DFT results

Q: What does scalar-relativistic Hartree-Fock give for an isolated pair of neutral Tc and Ta atoms (lowest electronic state found, relative to the separate atoms) (remark: not checked against measurements; lacks spin-orbit coupling, which matters here)?
A: The interaction energy (1.1 Å apart) is 129.7 eV, the interaction energy (1.2 Å apart) is 77.90 eV, the interaction energy (1.3 Å apart) is 46.50 eV, the interaction energy (1.4 Å apart) is 27.49 eV, the interaction energy (1.5 Å apart) is 16.25 eV and the interaction energy (1.6 Å apart) is 9.769 eV.

Q: What does scalar-relativistic CCSD(T) give for an isolated pair of neutral Na and Sc atoms (lowest electronic state found, relative to the separate atoms) (remark: not checked against measurements)?
A: The interaction energy (0.4 Å apart) is 1058.2 eV, the interaction energy (0.45 Å apart) is 766.3 eV, the interaction energy (0.5 Å apart) is 558.2 eV, the interaction energy (0.6 Å apart) is 313.8 eV, the interaction energy (0.7 Å apart) is 191.5 eV and the interaction energy (0.8 Å apart) is 126.0 eV.

Q: What does scalar-relativistic Hartree-Fock give for an isolated S⁰–Hf⁰ atom pair (lowest electronic state found, relative to the separate atoms) (remark: not checked against measurements)?
A: The interaction energy (0.25 Å apart) is 10670.2 eV, the interaction energy (0.3 Å apart) is 6780.3 eV, the interaction energy (0.35 Å apart) is 4530.7 eV, the interaction energy (0.4 Å apart) is 3143.1 eV, the interaction energy (0.45 Å apart) is 2227.3 eV and the interaction energy (0.5 Å apart) is 1597.7 eV.

Q: What does scalar-relativistic ωB97M-V give for an isolated Ba⁰–Os⁰ atom pair (lowest electronic state found, relative to the separate atoms) (remark: not checked against measurements)?
A: The interaction energy (0.9 Å apart) is 521.4 eV, the interaction energy (1 Å apart) is 326.4 eV and the interaction energy (1.1 Å apart) is 204.5 eV.